{"formula": "isolated neutral B–In diatomic system", "case": "lowest electronic state found, relative to the separate atoms", "xc": "scalar-relativistic CCSD(T)", "remark": "not checked against measurements", "interaction energy (0.4 Å apart) [eV]": 971.0, "interaction energy (0.45 Å apart) [eV]": 718.1, "interaction energy (0.5 Å apart) [eV]": 543.6, "interaction energy (0.6 Å apart) [eV]": 314.5, "interaction energy (0.7 Å apart) [eV]": 183.5, "interaction energy (0.8 Å apart) [eV]": 110.5}